crystal, symmetry, system, method, result
O₆Sr₂TaY, P2₁/c, (111̄) facet, r²SCAN, adsorption energy of whole H2 in r2SCAN -0.15 eV
GePdZr₂, P2₁/m, -, r2SCAN+rVV10, volume 19.1 Å³/atom